| formula | space group | functional | result |
|---|---|---|---|
| (111) tetragonal Tc$_5$Si$_3$ surface | I4/mcm | DFT-r2SCAN | surface energy γ 2.39 J/m2 |
| orthorhombic FeMnSi | Pnma | DFT-r2SCAN | modulus of rigidity 83 GPa; elastic modulus (E) 214 GPa |